Simulation summary

| compound | system | functional | remark | overall barrier (largest rise from any state to a later one, desorption included) [eV] |
|---|---|---|---|---|
| hydroxylated (101) surface of α-cristobalite SiO₂ with 4.9 single silanol groups nm⁻² | etch step (*O)3Si(OH) + HF(g) + NH3(g) → (*O)2SiF(OH) + *OH + NH3(g) (HF breaking the Si-O back bond, with NH3 as the proton's relay), 1.63 nm^2 surface supercell | ωB97M-V//r²SCAN+rVV10 | r2SCAN+rVV10 missed its lab check on barriers; a barrierless path may exist; a better way to the gas may need less; a higher saddle may lie on the way; other bonds change too; the saddle covers only a later part of the step | 1.60 |